Q: What does r²SCAN+rVV10 give for Ti3TeSe6 (P-3m1)?
A: The plasma energy is 3.48 eV, the r.m.s. Fermi speed is 5.97 ×10⁵ m/s, the λ × ρ0 is 31.3 ×10⁻¹⁶ Ω m², the minimum plasma frequency is 0.52 eV, the Drude plasma energy (maximum over directions) is 4.24 eV and the ρ0λ along the best axis is 21.2 ×10⁻¹⁶ Ω m².

Q: What does DFT-r2SCAN give for Hf2NbZn (P4/mmm, No. 123)?
A: The electron occupation of the 5d subshell per hafnium atom is 3.2, the occupied Hf 5d band center relative to the Fermi level is -1.75 eV, the electron occupation of the 4d subshell per niobium atom is 4.5, the occupied Nb 4d band center relative to the Fermi level is -1.63 eV, the electron occupation of the 3d subshell per zinc atom is 9.9 and the occupied Zn 3d band center relative to the Fermi level is -7.03 eV.

Task: estimate the DFT-r2SCAN result for CoNi6Al (P4/mmm, No. 123).
Answer: unsigned quadrupole coupling constant (QCC) of Al 0.325 MHz and highest nuclear quadrupole resonance frequency of aluminum 0.098 MHz

Task: estimate the DFT-r2SCAN result for Cu12VAs3S16 (R3c).
Answer: average net Bader charge per Cu atom 0.56 e, average net Bader charge per V atom 1.46 e, average net Bader charge per As atom 1.03 e and average net Bader charge per S atom -0.70 e

Q: What does DFT-r2SCAN give for CrPd5Te (P4/mmm)?
A: The minimum palladium–tellurium bond distance d_min is 2.68 Å, the minimum chromium–palladium bond distance d_min is 2.77 Å and the shortest Pd–Pd distance is 2.77 Å.

Task: estimate the DFT-r2SCAN result for Ca5Si3 (I4/mcm, No. 140).
Answer: reflectance (λ = 450 nm) 50 %, reflectance (λ = 550 nm) 49 %, reflectance (λ = 633 nm) 42 % and reflectance (λ = 650 nm) 41 %

Q: What does DFT-r2SCAN give for Rb3LiCr2O8 (P-3m1, No. 164)?
A: The conduction-band effective mass is 9.50 m_e.

Task: estimate the r²SCAN+rVV10 result for C12H8Br2N2O2 (P21/c, No. 14).
Answer: E_hull 491 meV per atom, cohesive energy 4.92 eV per atom and D_calc 2.10 g/cm³

Task: estimate the r²SCAN+rVV10 result for CsK2PtO2 (Pnnm).
Answer: onset of opposite-spin states below the top of the valence band 0.26 eV and opposite-spin conduction band edge above the CBM 1.19 eV

Q: What does DFT-r2SCAN give for Nd2Fe12P7 (P-6)?
A: The density of states at the Fermi level is 0.51 per eV per atom.

Q: What does r²SCAN+rVV10 give for RbAgNb4P2S20 (P1, No. 1)?
A: The mean Rb Bader volume is 28.7 Å^3, the mean Ag Bader volume is 21.1 Å^3, the mean Nb Bader volume is 12.1 Å^3, the mean P Bader volume is 9.8 Å^3 and the mean S Bader volume is 25.8 Å^3.

Q: What does DFT-r2SCAN give for AgAl11O17 (Cmcm, No. 63)?
A: The mean Ag Bader volume is 24.7 Å^3, the mean Al Bader volume is 3.3 Å^3 and the mean O Bader volume is 14.1 Å^3.

Q: What does r²SCAN+rVV10 give for sodium tetrachloroiodate (C2/c, No. 15)?
A: The m*e (∥ layers) is 2.1 m_e, the electron density-of-states effective mass is 3.8 m_e, the Nc at 300 K is 1.9e+20 cm^-3, the energy offset of the second conduction band from the first is 0.00 eV, the valence-band hole effective mass is 11 m_e and the effective hole mass in the layer plane is 11 m_e.

Q: What does DFT-r2SCAN give for CuAlSeS (I212121)?
A: The hole effective mass along the c axis is 1.1 m_e, the b-axis hole effective mass is 1.6 m_e and the mh* (∥ a) is 1.6 m_e.

Task: estimate the r²SCAN+rVV10 result for HgCd4Se5 (R3m, No. 160).
Answer: electron density-of-states effective mass 0.061 m_e, Nc at 300 K 3.8e+17 cm^-3, energy offset of the second conduction band from the first 1.23 eV, valence-band hole effective mass 0.94 m_e, density-of-states mass md* for holes 1.8 m_e and effective density of states in the valence band at 300 K 5.9e+19 cm^-3

Q: What does r²SCAN + spin-orbit coupling give for C16H16O2S (P-1, No. 2)?
A: The valence-band spin-splitting energy is 0.00 meV, the valence-band spin-splitting coefficient α is 0.00 eV Å, the energy separation of the spin-split conduction bands is 0.00 meV and the conduction-band spin-splitting coefficient α is 0.00 eV Å.

Q: What does r²SCAN+U give for SrCrTi(PO4)3 (R3c, No. 161)?
A: The hydrostatic pressure coefficient of the energy gap is 1.4 meV/GPa, the calculated bandgap volume deformation potential αV is -0.19 eV, the calculated hydrostatic deformation potential of the lowest direct gap (dE/d ln V) is -0.52 eV, the volume dependence of the magnetic moment, ∂ln m/∂ln V is 0.08 and the bulk modulus is 136 GPa.

Q: What does DFT-r2SCAN give for Ba4AuN (Cmcm, No. 63)?
A: The mean Ba Bader volume is 44.5 Å^3, the mean Au Bader volume is 51.3 Å^3 and the mean N Bader volume is 23.6 Å^3.

Task: estimate the DFT-r2SCAN result for HfIrPtZn (F-43m).
Answer: mean Hf Bader volume 11.6 Å^3, mean Ir Bader volume 20.7 Å^3, mean Pt Bader volume 20.1 Å^3 and mean Zn Bader volume 11.1 Å^3

Task: estimate the r²SCAN+U result for LuNi7O12 (Im-3, No. 204).
Answer: mean Lu Bader volume 11.3 Å^3, mean Ni Bader volume 7.7 Å^3 and mean O Bader volume 10.0 Å^3

Q: What does DFT-r2SCAN give for Mg2ScO2(PO4) (C2/c)?
A: The calculated E_gap is 5.3 eV.

Task: estimate the DFT-r2SCAN result for Ir-193 Moessbauer spectrometry of CoIr2Te6 (C2/m, No. 12).
Answer: Ir isomer shift relative to Ir metal -0.60 mm/s

Q: What does DFT-r2SCAN give for Ba3Mg4Ga4 (Immm, No. 71)?
A: The shortest Ga–Ga distance is 2.54 Å, the minimum magnesium–gallium bond distance d_min is 2.76 Å and the minimum barium–gallium bond distance d_min is 3.63 Å.

Task: estimate the DFT-r2SCAN result for Ca5Ir19P12 (P-62m, No. 189).
Answer: CIELAB lightness 74, CIE 1976 a* coordinate -3, color parameter b* 2 and CIE 1976 a,b chroma 3